[r²SCAN] alpha-quartz SiO2 in P3221, interstitial C, net spin 1 μB at charge +1 and 0 μB at charge 0 (remark: one charge is never the lowest (negative U); the same atoms are lower as another defect; such values missed their lab check): Franck–Condon shift d_FC in charge state +1, from the geometry of charge state 0 = 1.10 eV, Huang–Rhys factor in charge state +1, starting from the geometry of charge state 0 = 17, effective phonon energy at charge +1, +1/0 configuration coordinate = 53 meV, Franck–Condon shift d_FC in charge state 0, from the geometry of charge state +1 = 1.25 eV, Huang–Rhys factor in charge state 0, starting from the geometry of charge state +1 = 18, effective phonon energy at charge 0, +1/0 configuration coordinate = 60 meV
[HSE06] monoclinic ZrO₂ in No. 14, interstitial H, net spin 1 μB at charge 0 and 0 μB at charge -1, in a metastable form at charge 0 (remark: one charge is never the lowest (negative U); such values missed their lab check): Franck–Condon shift d_FC in charge state 0, from the geometry of charge state -1 = 1.57 eV, Huang–Rhys factor in charge state 0, starting from the geometry of charge state -1 = 39, effective phonon energy at charge 0, 0/-1 configuration coordinate = 36 meV, Franck–Condon shift d_FC in charge state -1, from the geometry of charge state 0 = 1.94 eV, Huang–Rhys factor in charge state -1, starting from the geometry of charge state 0 = 38, effective phonon energy at charge -1, 0/-1 configuration coordinate = 48 meV
[HISS] wurtzite ZnO, N substitutional on O, net spin 2 μB at charge +3 and 1 μB at charge +2 (remark: one charge is never the lowest (negative U); such values missed their lab check): Franck–Condon shift d_FC in charge state +3, from the geometry of charge state +2 = 1.38 eV, Huang–Rhys factor in charge state +3, starting from the geometry of charge state +2 = 46, effective phonon energy at charge +3, +3/+2 configuration coordinate = 27 meV, Franck–Condon shift d_FC in charge state +2, from the geometry of charge state +3 = 1.51 eV, Huang–Rhys factor in charge state +2, starting from the geometry of charge state +3 = 47, effective phonon energy at charge +2, +3/+2 configuration coordinate = 30 meV
[HISS] baddeleyite-type HfO₂, La substitutional on Hf, net spin 1 μB at charge 0 and 0 μB at charge -1 (remark: such values missed their lab check): Franck–Condon shift d_FC in charge state 0, from the geometry of charge state -1 = 1.29 eV, Huang–Rhys factor in charge state 0, starting from the geometry of charge state -1 = 39, effective phonon energy at charge 0, 0/-1 configuration coordinate = 28 meV, Franck–Condon shift d_FC in charge state -1, from the geometry of charge state 0 = 1.73 eV, Huang–Rhys factor in charge state -1, starting from the geometry of charge state 0 = 52, effective phonon energy at charge -1, 0/-1 configuration coordinate = 29 meV
[HISS] ZnGaInO₄ in No. 10, oxygen–zinc divacancy (V(O)–V(Zn)), with its cations ordered, on the O site with 2 Ga + 2 Zn neighbours at a mean 1.99 Å, net spin 0 μB at charge +2 and 1 μB at charge +1, in a metastable form at charge +1 (remark: one charge is never the lowest (negative U); from an extrapolated curve; such values missed their lab check): Franck–Condon shift d_FC in charge state +1, from the geometry of charge state +2 = 1.20 eV, Huang–Rhys factor in charge state +1, starting from the geometry of charge state +2 = 44
[r²SCAN] 4H-SiC in P63mc, interstitial Pt, net spin 0 μB at charge 0 and 1 μB at charge -1 (remark: from an extrapolated curve; such values missed their lab check): Franck–Condon shift d_FC in charge state -1, from the geometry of charge state 0 = 0.63 eV, Huang–Rhys factor in charge state -1, starting from the geometry of charge state 0 = 20
[HSE06] monoclinic Ga₂O₃, Fe substitutional on Ga, on the Ga site with 6 O neighbours at a mean 2.00 Å, net spin 5 μB at charge 0 and 4 μB at charge -1 (remark: this level is far from its measurements; such values missed their lab check): Franck–Condon shift d_FC in charge state 0, from the geometry of charge state -1 = 0.97 eV, Huang–Rhys factor in charge state 0, starting from the geometry of charge state -1 = 16, effective phonon energy at charge 0, 0/-1 configuration coordinate = 55 meV, Franck–Condon shift d_FC in charge state -1, from the geometry of charge state 0 = 0.93 eV, Huang–Rhys factor in charge state -1, starting from the geometry of charge state 0 = 16, effective phonon energy at charge -1, 0/-1 configuration coordinate = 50 meV
[r²SCAN] β-Si₃N₄, Ta substitutional on Si, net spin 1 μB at charge -2 and 0 μB at charge -3 (remark: such values missed their lab check): Franck–Condon shift d_FC in charge state -2, from the geometry of charge state -3 = 1.54 eV, Franck–Condon shift d_FC in charge state -3, from the geometry of charge state -2 = 1.33 eV
[HISS] diamond-cubic Ge in No. 227, substitutional Co atom, net spin 1 μB at charge 0 and 2 μB at charge -1 (remark: may be a broken-symmetry spin state; depends on the cell's size; such values missed their lab check): Franck–Condon shift d_FC in charge state 0, from the geometry of charge state -1 = 0.04 eV, Huang–Rhys factor in charge state 0, starting from the geometry of charge state -1 = 3.4, effective phonon energy at charge 0, 0/-1 configuration coordinate = 12 meV, Franck–Condon shift d_FC in charge state -1, from the geometry of charge state 0 = 0.05 eV, Huang–Rhys factor in charge state -1, starting from the geometry of charge state 0 = 3.6, effective phonon energy at charge -1, 0/-1 configuration coordinate = 14 meV
[HSE06] α-Al2O3 in R-3c, Br on O's site, net spin 0 μB at charge +1 and 1 μB at charge 0 (remark: one charge is never the lowest (negative U); such values missed their lab check): Franck–Condon shift d_FC in charge state +1, from the geometry of charge state 0 = 3.09 eV
[DD-r2SCAN] diamond cubic Si in No. 227, substitutional Au atom, net spin 1 μB at charge 0 and 0 μB at charge -1 (remark: the spin is unsure; such values missed their lab check): Franck–Condon shift d_FC in charge state 0, from the geometry of charge state -1 = 0.12 eV, Huang–Rhys factor in charge state 0, starting from the geometry of charge state -1 = 7.5, effective phonon energy at charge 0, 0/-1 configuration coordinate = 16 meV, Franck–Condon shift d_FC in charge state -1, from the geometry of charge state 0 = 0.12 eV, Huang–Rhys factor in charge state -1, starting from the geometry of charge state 0 = 7.8, effective phonon energy at charge -1, 0/-1 configuration coordinate = 16 meV
[r²SCAN] hexagonal GaN, interstitial Ni, net spin 2 μB at charge +2 and 1 μB at charge +1 (remark: such values missed their lab check): Franck–Condon shift d_FC in charge state +2, from the geometry of charge state +1 = 1.01 eV, Franck–Condon shift d_FC in charge state +1, from the geometry of charge state +2 = 0.92 eV